Computed values

hexagonal CuAl3 (space group P63/mmc) was studied in PET-MAD-S 1.6 (machine-learned potential), where its mean atomic volume equals 15 Å³/atom.